Calculated properties

DFT-r2SCAN predicts that trirutile-type Bi₂MgO₆ has a principal component of the electric field gradient at the bismuth site of -12.8 ×10²¹ V/m², an EFG asymmetry (Bi) of 0.82, a magnitude of C_Q(Bi) of 131 MHz, a Bi NQR frequency ν_NQR (highest line) of 20.6 MHz, a principal component of the electric field gradient at the magnesium site of 0.67 ×10²¹ V/m² and an EFG asymmetry (Mg) of 0.63.